When VWP4 (space group Cm) is calculated with r2SCAN meta-GGA, the paramagnetic Curie–Weiss temperature is 139 K. We ran r2SCAN+U on Na2Ni(SeO4)2·2H2O (space group #2) (for T = 300 K) and found that its specific-heat-weighted anharmonic phonon linewidth in percent of frequency is 3.7. When V4MoMn3 (space group P4/mmm) is calculated with r2SCAN + spin-orbit coupling, the magnetic anisotropy constant K is -0.32 MJ/m³ and the magneto-crystalline anisotropy energy E_MCA is -0.031 meV per magnetic atom. When intermetallic SrAuSn4 (space group #63) is calculated with r2SCAN meta-GGA, the principal EFG component Vzz at the Au site is 3.83 ×10²¹ V/m² and the Au quadrupolar asymmetry parameter ηQ is 0.56. We ran r2SCAN meta-GGA on intermetallic LaIr2Zn2 (space group #123) and found that its principal EFG component Vzz at the Ir site is -28.9 ×10²¹ V/m² and its Ir quadrupolar asymmetry parameter ηQ is 0.00. We ran r2SCAN meta-GGA on the 193Ir Mössbauer spectrum of Hf2Ti3Ir (space group P63/mmc) and found that its quadrupole splitting ΔEQ of Ir is 4.20 mm/s, its principal EFG component Vzz at the Ir site is 27.3 ×10²¹ V/m² and its Ir quadrupolar asymmetry parameter ηQ is 0.00. We ran r2SCAN+rVV10 shifted to the HSE06 gap on C12H8Cl2N2 (space group #14) and found that its ideal solar cell efficiency η (thickness L = 0.5 μm, direct absorption) is 1.9 %. When lithium cerium iodide (LiCeI4) (space group #10) is calculated with HSE06 hybrid DFT, the calculated energy gap is 3.1 eV. When PdAuSn6 (space group C2/m) is calculated with r2SCAN meta-GGA, the unsigned quadrupole coupling constant (QCC) of Au is 74.8 MHz and the frequency of the uppermost Au NQR line is 37.5 MHz. We ran r2SCAN meta-GGA on Au2 O16 S4 Y1 (space group #12) and found that its r.m.s. amplitude of vibration of sulfur parallel to the a axis at 298 K is 0.096 Å, its rms vibrational amplitude of S in the b direction at 298 K is 0.083 Å, its root-mean-square displacement of sulfur along the c axis at 298 K is 0.095 Å, its r.m.s. amplitude of vibration of oxygen parallel to the a axis at 298 K is 0.116 Å, its rms vibrational amplitude of O in the b direction at 298 K is 0.114 Å and its root-mean-square displacement of oxygen along the c axis at 298 K is 0.120 Å. When BaSr3Zn2 (space group P4mm) is calculated with r2SCAN meta-GGA, the net magnetic moment μ is 0.0 Bohr magnetons per atom. We ran r2SCAN meta-GGA on Ti6ZnSb (space group Pm-3) and found that its net magnetic moment μ is 0.1 Bohr magnetons per atom.